{"compound": "monoclinic HfO2", "space_group": "P21/c", "system": "Sr on Hf's site next to W on Hf's site, charge -1, spin 1/2, about C1 symmetry, nucleus: Hf with 7 O at 2.04 to 2.22 Å, 3.39 Å from the atom with the most spin", "method": "hybrid DFT (HSE06)", "remark": "hardly checked against measurements for such a metal; the isotropic part lacks core polarization", "hafnium-177 hyperfine interaction tensor eigenvalue closest to zero [MHz]": 20.4, "intermediate-magnitude principal value of the ¹⁷⁷Hf hyperfine tensor [MHz]": 21.0, "¹⁷⁷Hf A-tensor eigenvalue of largest magnitude [MHz]": 22.7}